r²SCAN ΔSCF on r²SCAN+rVV10 geometries run on amorphous HfO2 surface at a coverage of 6.7 OH per nm², C atom (bonded to 3 H and N; one of 6 alike) of intact adsorbed HfCp(NMe2)3, surface coverage 0.84 nm⁻² (remark: not checked against measurements; one small patch, and a learned potential made the glass; at best metastable, as a reacted form is lower; a bond of the surface opens) finished: C 1s BE shift with respect to C attached to 3 H and one N in the free CpHf(NMe2)3 molecule = -0.57 eV, initial-state C 1s CLS (ref.: C bonded to 3 H and N in gas-phase HfCp(NMe2)3) = 0.22 eV
transition-state theory on HSE06-D3(BJ)//r²SCAN+rVV10 run on low-quartz SiO2 (0001) surface covered with geminal silanols at 9.7 OH groups per nm², etch step (*O)SiF3 + SF4(g) → *OSF3 + SiF4(g) (SF4 breaking the last Si-O back bond; once the site has reacted with 1 HF), lateral cell size: 1.44 nm² (remark: r2SCAN+rVV10 missed its lab check on barriers; the saddle may be that of another motion) finished: decadic logarithm of the barrier-crossing frequency per vacant site in s⁻¹ from the gas at 1 Torr and 25 °C = -24.6, decadic logarithm of the barrier-crossing frequency per vacant site in s⁻¹ from the gas at 1 Torr and 250 °C = -13.8, decadic logarithm of the barrier-crossing frequency per vacant site in s⁻¹ from the gas at 1 Torr and 600 °C = -7.9
ωB97M-V/SMD//B3LYP-D4 run on the aqueous cleavage of the Si-C bond of SiF3-C2H5 (a cluster model of a low-k film, as made or after a plasma) by water, 3 further explicit waters, in pure water, associative path (remark: this method missed its lab check) finished: E_elec(RC) rel. to isolated reactants = -20.0 kJ mol⁻¹, TS1 electronic energy relative to the free reactants (Si-O bond forms) = -10.1 kJ mol⁻¹, ΔE_elec of the intermediate (adduct) vs. separated reactants = -19.6 kJ mol⁻¹, ΔE‡_elec (separated reactants → TS2, Si–C bond rupture, 2 × H transfer) = 104.6 kJ mol⁻¹, electronic energy of the post-reaction complex with respect to the separated reactants = -98.2 kJ mol⁻¹
r2SCAN run on Mo3Si (space group Pm-3n), C trapped at a vacancy of Mo, C next to 1 Si and 5 Mo, including the vacancy's formation, C taken from CH4 with release of H2, removed Mo referred to the pure element (remark: not checked against measurements) finished: solution energy E_sol excluding zero-point energy = 4.94 eV, zero-point-corrected energy of solution ΔE_sol = 4.34 eV
HSE06 run on zinc-blende Si0.5Ge0.5 (space group No. 216), carbon dopant on a silicon site adjacent to interstitial hydrogen, ordered compound, not a random alloy, M_tot(q = +1) = 0 μB, M_tot(q = 0) = 1 μB (remark: the same atoms are lower as another defect; such barriers missed their lab check, and real ones can be far lower) finished: classical thermal barrier for hole capture from the 1D configuration-coordinate model, starting charge state 0 = 0.00 eV, Marcus-theory energy barrier to hole capture, initial charge 0 = 0.01 eV
ωB97X-D3(BJ) run on reaction of W(CH3)6 with HI to form W(CH3)5I and CH4 in the gas phase finished: reaction entropy change ΔS at 298 K and a pressure of 1 bar = -5.5 J/(mol K), zero-point vibrational energy contribution to the heat of reaction = 12.8 kJ mol⁻¹
PBEsol run on wurtzite GaN alloyed with Fe at 16.7% of the cation sites, no applied stress, one SQS realization with cell contents Ga40Fe8N48 (remark: not checked against measurements; an electronic state is unsure) finished: lattice parameter a = 3.188 angstrom, cell parameter c = 5.187 angstrom
r²SCAN on r²SCAN+rVV10 geometries run on bare 4H-SiC(11-20), surface C atom (bonded to 3 Si, and to P of the adsorbate; level with the adsorbate-free surface's top heavy atom) beside reacted PH3 (split into PH2 (on C) and H (on Si)), coverage 0.93 per nm² (remark: other products may be lower) finished: Bader charge on C in the ground state = -2.48 e, C Bader charge (core-hole state, incl. hole charge) = -2.26 e
optB88-vdW//rev-vdW-DF2 run on the reaction IrF6* + B* → IrF5* + BF* on Ir(111) precovered with 21.3 B per nm², 1.03 nm² cell (remark: the same calculation in rev-vdW-DF2 missed its lab check on clean surfaces' barriers; the surface itself rearranges; an adsorbed state may be short-lived; the search may have missed a lower arrangement of the layer; the barrier may be too low, as DFT didn't follow the whole path; only an estimate, as no saddle converged) finished: reaction barrier referenced to the separately adsorbed reactants = 0.96 eV
HSE06-D3(BJ)//r²SCAN+rVV10 run on SnF4(001), reaction Sn* + 4 F* + CH3SH(g) → Sn vacancy + SnF3(SCH3)(g) + HF(g) at a top Sn atom (originally bonded to 6 F), in-plane supercell area: 1.65 nm2 (remark: r2SCAN+rVV10 missed its lab check on which materials etch) finished: ΔE_rxn per atom removed (overall reaction) = 3.59 eV
HSE06 on r²SCAN geometries run on a-Ga-Zn-O (cation ratio Ga:Zn = 1:1), O atom (bonded to 2 Ga and 1 Zn; 2.90 Å from the defect) at interstitial H (charge -1; as a hydroxyl; nearest metals Ga at 2.5 Å, Ga at 2.6 Å, Zn at 2.6 Å, Zn at 2.9 Å and Zn at 3.4 Å) (remark: such values missed their lab check; a learned potential made the glass; metals trap two of the electrons; includes a lasting rearrangement of the glass) finished: ¹⁷O quadrupolar coupling constant C_Q = 4.54 MHz
HSE06-D3(BJ) on r²SCAN+rVV10 geometries run on a bilayer of GaSe-type GaInS2 (S-Ga-In-S from the bottom) on GaSe in AbbA CbbC stacking, sites lettered from the bottom, anions in capitals, strained to a common lattice (remark: not checked against measurements) finished: out-of-plane potential difference (top minus bottom, in vacuum) = -402.6 mV
HISS run on rutile SnO2 (space group No. 136), osmium dopant on a tin site, M_tot = 1 μ_B at q = +3, M_tot = 0 μ_B at q = +2 (remark: such values missed their lab check) finished: E(q = +3, R_eq of q = +2) − E(q = +3, R_eq of q = +3) = 0.82 eV, Huang–Rhys factor S for relaxation in charge state +3 from the geometry of charge state +2 = 21, effective harmonic phonon energy of the q = +3 potential energy curve in the +3/+2 configuration coordinate diagram = 31 meV, E(q = +2, R_eq of q = +3) − E(q = +2, R_eq of q = +2) = 0.87 eV, Huang–Rhys factor S for relaxation in charge state +2 from the geometry of charge state +3 = 22, effective harmonic phonon energy of the q = +2 potential energy curve in the +3/+2 configuration coordinate diagram = 32 meV
DD-PBE0 + transition-state theory with r²SCAN prefactors run on interstitial H in loosely packed, low-density amorphous InGaZnO4 (5.24 g/cm³), mean across samples (remark: a learned potential made the glass; the activation energy is too high, to judge by measurements) finished: log10 defect diffusivity (cm²/s), 100 °C, E_F at conduction band minimum, trapping at q = -1 = -23.8, log10 defect diffusivity (cm²/s), 200 °C, E_F at conduction band minimum, trapping at q = -1 = -19.0, log10 defect diffusivity (cm²/s), 300 °C, E_F at conduction band minimum, trapping at q = -1 = -15.9, log10 defect diffusivity (cm²/s), 400 °C, E_F at conduction band minimum, trapping at q = -1 = -13.7
r2SCAN run on AuAl2 (space group No. 225), fluorite structure, (001)[110] shear, other stress components relaxed finished: normal strain ε_n across the shear plane at γ = 1.4% = 0.0 %, normal strain ε_n across the shear plane at γ = 3.5% = -0.2 %, normal strain ε_n across the shear plane at γ = 7% = -0.6 %, normal strain ε_n across the shear plane at γ = 10.5% = -1.0 %
DD-r²SCAN run on AlN, zinc dopant on an aluminum site adjacent to a zirconium dopant on an aluminum site, most stable geometry for each charge state (remark: not checked against measurements) finished: trap level E_t − E_v (1+/0) = 0.89 eV, linear pressure coefficient of ε(+1/0) − E_VBM = -3 meV/GPa, pressure dependence of the (+1/0) level depth below E_C, d(E_C − E_T)/dP = 47 meV/GPa